{"formula": "Ga2(CN2)3", "sg": "R-3c, rhombohedral", "case": "(11-20)-oriented surface", "xc": "r2SCAN meta-GGA", "E_surf [J/m2]": 0.49}
{"formula": "TlCu3In6SiTe13", "sg": "P1", "case": "(121) surface", "xc": "r²SCAN+rVV10", "E_surf [J/m2]": 0.44}
{"formula": "WB4", "sg": "P6_3/mmc, hexagonal", "case": "(20-21)-oriented surface", "xc": "r2SCAN meta-GGA", "E_surf [J/m2]": 3.04}
{"formula": "Sr4Ta3VO12", "sg": "Im-3m, cubic", "case": "(2 1 0)-oriented surface", "xc": "r2SCAN meta-GGA", "E_surf [J/m2]": 1.40}